First-principles data

## Mg3Sc4Ru [P4/mmm], neutral H interstitial, 32-atom cell, from the pure elements
BEEF-vdW results
remark: doubtful: it includes the strain energy of another functional's geometry
defect formation enthalpy ΔH_f: -0.4 eV

## SnSTe [I4₁md, no. 109], neutral tellurium-on-tin antisite (Te_Sn), 24-atom supercell, referenced to the pure elements
LAK results
remark: doubtful: it includes the strain energy of another functional's geometry
defect formation enthalpy ΔH_f: 0.8 eV

## FeCoAl₁₂ [Amm2, no. 38], neutral aluminum vacancy (V_Al) (next to 9 Al and 2 Co), 28-atom supercell, referenced to the pure elements
LAK results
remark: doubtful: it includes the strain energy of another functional's geometry
defect formation enthalpy ΔH_f: 0.8 eV

## In₄Ga₄As₇Sb [Pm, no. 6], neutral gallium vacancy (V_Ga) (site 1 of 4), 32-atom supercell, referenced to the pure elements
N12 results
remark: doubtful: it includes the strain energy of another functional's geometry
defect formation enthalpy ΔH_f: 2.4 eV

## ordered Hf₀.₅Zr₀.₅Ga [C2, no. 5], neutral gallium vacancy (V_Ga) (next to 2 Ga, 2 Hf and 5 Zr), 32-atom supercell, referenced to the pure elements
r2SCAN results
defect formation enthalpy ΔH_f: 3.1 eV

## Ca₃CrN₃ [Cmcm, no. 63], neutral nitrogen vacancy (V_N) (site 2 of 2), 28-atom supercell, referenced to the pure elements
PBEsol results
defect formation enthalpy ΔH_f: 3.6 eV

## Ba₇Al₄Ge₉ [Fmm2, no. 42], neutral germanium vacancy (V_Ge) (site 3 of 5), 40-atom supercell, referenced to the pure elements
r2SCAN results
defect formation enthalpy ΔH_f: 1.8 eV

## Ni2TeSe3, neutral Ni vacancy (next to 4 Se and 2 Te) in a sheet, 36-atom cell, from the pure elements
r2SCAN+rVV10 results
defect formation enthalpy ΔH_f: 1.5 eV

## RbKSe₅ [Cm, no. 8], neutral rubidium vacancy (V_Rb), 28-atom supercell, referenced to the pure elements
PBEsol results
defect formation enthalpy ΔH_f: 2.7 eV

## potassium germyl (KGeH₃) [Pmn2₁, no. 31], neutral germanium vacancy (V_Ge), 40-atom supercell, referenced to the pure elements
LDA results
remark: doubtful: it includes the strain energy of another functional's geometry
defect formation enthalpy ΔH_f: 1.3 eV

## Pt3Ni5Ge5Si3 [Cm], neutral Ni-on-Ge antisite (site 2 of 4), 32-atom cell, from the pure elements
MACE-MPA-0 (machine-learned potential) results
defect formation enthalpy ΔH_f: 1.3 eV

## TiNb₂Ga₄ [I4/mmm, no. 139], neutral titanium vacancy (V_Ti), 28-atom supercell, referenced to the pure elements
r2SCAN results
defect formation enthalpy ΔH_f: 2.3 eV

## Yb₂RuH₆ [Fm3̄m, no. 225], neutral ytterbium vacancy (V_Yb), 36-atom supercell, referenced to the pure elements
PBEsol results
defect formation enthalpy ΔH_f: 7.3 eV

## Ba₂Pd₄InSn₃ [P4̄m2, no. 115], neutral palladium vacancy (V_Pd) (site 2 of 3), 30-atom supercell, referenced to the pure elements
PBEsol results
defect formation enthalpy ΔH_f: 1.2 eV

## HfPdZn₄ [P6/mmm, no. 191], neutral nitrogen at an interstitial site (Nᵢ), 36-atom supercell, referenced to the pure elements
LDA results
remark: doubtful: it includes the strain energy of another functional's geometry
defect formation enthalpy ΔH_f: -1.9 eV

## Ti₂FeIr [P4/mmm, no. 123], neutral titanium vacancy (V_Ti), 32-atom supercell, referenced to the pure elements
PBEsol results
defect formation enthalpy ΔH_f: 2.6 eV

## Ce₅Fe₂B₆ [R3̄m, no. 166], neutral cerium vacancy (V_Ce) (14-fold site), 52-atom supercell, referenced to the pure elements
BEEF-vdW results
remark: doubtful: it includes the strain energy of another functional's geometry
defect formation enthalpy ΔH_f: 2.3 eV

## Ru₂CoPtAl₄ [Cmmm, no. 65], neutral ruthenium-on-platinum antisite (Ru_Pt), 32-atom supercell, referenced to the pure elements
PBEsol results
defect formation enthalpy ΔH_f: 1.0 eV

## CaCu₄In [F4̄3m, no. 216], neutral calcium vacancy (V_Ca), 24-atom supercell, referenced to the pure elements
HSE06 results
remark: doubtful: it includes the strain energy of another functional's geometry
defect formation enthalpy ΔH_f: 2.1 eV

## Cu₄TlS₃ [P4/mmm, no. 123], neutral sulfur vacancy (V_S) (8-fold site), 32-atom supercell, referenced to the pure elements
HSE06 results
remark: doubtful: it includes the strain energy of another functional's geometry
defect formation enthalpy ΔH_f: 2.1 eV

## BaPtPdIn₂ [P4/nmm, no. 129], neutral palladium vacancy (V_Pd), 30-atom supercell, referenced to the pure elements
HSE06 results
remark: doubtful: it includes the strain energy of another functional's geometry
defect formation enthalpy ΔH_f: 1.3 eV

## RuNi₃Si₈ [Fmmm, no. 69], neutral silicon vacancy (V_Si) (site 1 of 2), 24-atom supercell, referenced to the pure elements
HSE06 results
remark: doubtful: it includes the strain energy of another functional's geometry
defect formation enthalpy ΔH_f: 2.0 eV

## ordered CdS₀.₇₅Se₀.₂₅ [P4̄m2, no. 115], neutral cadmium vacancy (V_Cd) (next to 2 S and 2 Se), 32-atom supercell, referenced to the pure elements
optB86b-vdW results
remark: doubtful: it includes the strain energy of another functional's geometry
defect formation enthalpy ΔH_f: 3.6 eV

## TiNb₃C₃ [R3m, no. 160], neutral titanium vacancy (V_Ti), 28-atom supercell, referenced to the pure elements
HSE06 results
remark: doubtful: it includes the strain energy of another functional's geometry
defect formation enthalpy ΔH_f: 5.4 eV